First-principles data

With HSE06, we obtain for the Y_Zr–Nb_Zr pair in monoclinic zirconium dioxide in P2_1/c, monoclinic (most stable geometry for each charge state) (remark: not checked against measurements) a relaxation volume at charge -1, Fermi level at the top of the valence band of 4.0 Å^3 and a charge-state -1 relaxation volume, Fermi level pinned to the conduction band edge of 4.5 Å^3.